First-principles data

crystal & case & method & remark & impurity-induced excess boundary resistance (resistance × area) [fΩ m²] & area-normalized resistance [fΩ m²] & mean probability of electron backscattering at the interface [%] & Landauer–Büttiker conductance per unit area [×10¹⁵ S/m²] \\
\hline
silicon at a Σ13 (431)[-111] symmetrical tilt grain boundary in body-centered cubic tungsten & substitutional at W site, 0.98 solute atoms/nm² & r²SCAN + Landauer transport & this method missed its lab check on pure metals' clean boundaries; the functionals differ widely on the added resistance; may not be converged & 0.030 & 1.51 & 55.4 & 0.3673 \\
manganese at the Σ5 [001](310) symmetrical tilt grain boundary in fcc iridium & substitutional at Ir site, 4.28 solute atoms/nm² & PBEsol + Landauer transport & the same calculation in r2SCAN missed its lab check on pure metals' clean boundaries; the solute changed the boundary's structure; what a magnetic solute adds depends strongly on the functional; may not be converged & -0.020 & 0.764 & 61.1 & 0.7999 \\
titanium substituted for nickel at the (111) twin boundary in MnP-structured NiSi & solute concentration per unit boundary area: 2.63 nm⁻² & LAK + Landauer transport & the same calculation in r2SCAN missed its lab check on pure metals' clean boundaries; may not be converged & 0.76 & 2.39 & 59.2 & 0.2477 \\
Mg substituting for Al at the Σ5 (310)[001] symmetric tilt grain boundary in θ-CuAl2 & solute concentration per unit boundary area: 1.1 nm⁻² & r²SCAN + Landauer transport & this method missed its lab check on pure metals' clean boundaries; may include another fault beside the boundary; may not be converged & 0.035 & 0.537 & 33.2 & 0.6183 \\
titanium at the Σ5 [001](210) symmetrical tilt grain boundary in fcc aluminum & substitutional at Al site, 1.12 solute atoms/nm² & LAK + Landauer transport & the same calculation in r2SCAN missed its lab check on pure metals' clean boundaries; may not be converged & 0.094 & 0.543 & 42.9 & 0.7899 \\
symmetric Σ5 [001] tilt grain boundary on the (210) plane of CsCl-type NiAl containing Mn in place of Al & solute concentration per unit boundary area: 2.73 nm⁻² & PBEsol + Landauer transport & the same calculation in r2SCAN missed its lab check on pure metals' clean boundaries; what a magnetic solute adds depends strongly on the functional; may not be converged & 0.139 & 0.922 & 48.5 & 0.5263 \\
F at the (21-31) twin GB in Ru (hcp) & substitutional at Ru site, 1.07 solute atoms/nm² & r²SCAN + Landauer transport & this method missed its lab check on pure metals' clean boundaries; may not be converged & 0.072 & 0.840 & 56.0 & 0.6672 \\
Sc at the Σ13 (510)[001] symmetric tilt grain boundary in bcc Mo & substituting for Mo, 1.32 solute atoms per nm² & r²SCAN + Landauer transport & this method missed its lab check on pure metals' clean boundaries; may not be converged & 0.142 & 0.730 & 47.4 & 0.6489 \\